Simulation summary

Formula & Symmetry & System & Theory & Maximum site-projected spin moment [μ_B] \\
\hline
ScInCrF6 & C2 & (100) surface, 8.7 Å film & r2SCAN+rVV10 & 3.190 \\
CaZn3F8 & Cm & neutral Zn vacancy (site 1 of 3), 36-atom cell & LDA & 0.000 \\